compound, symmetry, system, functional, remark, result
pristine CoSi2(111) terminated by a complete Si–Co–Si triple layer, -, "O atom (bonded to C, and to Si of the surface) of intact adsorbed HCOOH, at a coverage of 0.91/nm²", RPBE ΔSCF on r2SCAN+rVV10 geometries, "its lab check passed, but had no case like this; at best metastable, as a reacted form is lower", Fermi-referenced O 1s XPS binding energy calibrated to a single measured peak 532.98 eV
SiC, "P6_3mc, hexagonal", "4H, strained along the (0001) normal, no Poisson relaxation", r2SCAN, not checked against measurements, ideal strength under uniaxial strain (first maximum of the true stress) 47.9 GPa; critical engineering strain εc at peak tensile stress 15 %; ratio of theoretical strength to longitudinal modulus 0.083
otherwise clean Si(001)-2×1, -, "reaction SbH* → Sb* + H* (decomposition of an adsorbed fragment; the group's H moves to a surface Si atom that is two bonds from its site) bridging the two atoms of one dimer (Si and Si), 2.36 nm² cell", r2SCAN+rVV10, -, transition-state interatomic distance of the H–Si bond made in the reaction 1.70 Å; TS bond length of the Sb–H bond that is cleaved 2.24 Å; lower bound on the TS imaginary frequency 529 1/cm
RhAl, Pm-3m, "randomly placed interstitial N atoms, 11.8 per 100 lattice sites, atoms at rest, averaged over directions", PBEsol + Kubo-Greenwood, "not checked against measurements; a cell changed shape, which a film might not allow; not fully relaxed", electrical resistivity in the T → 0 limit 196 uOhm cm; residual resistivity per unit defect concentration 17 μΩ cm per % of sites